Simulation summary

Calculations on the reaction Se-Se + CH3OH → Se-OCH3 + H-Se of one molecule with one Se-Se bond in GeSe₂ glass (at one 2.36 Å bond picked for a low transition state, with the attacked Se bonded to 1 Ge and 1 Se, and the leaving Se to 1 Se and 1 Ge at an angle of 101° to the bond, with the molecule beside it, before it reacts) with r²SCAN+rVV10 (remark: a learned potential made the glass) yield an interatomic distance between the attacked and leaving selenium atoms of 2.36 angstrom, a Se···O separation of the attacked centre and the guest molecule's O of 4.62 angstrom, a distance between the attacking molecule's oxygen and the transferring hydrogen of 0.97 angstrom and a distance d(Se–H) between the leaving and transferred atoms of 5.99 angstrom.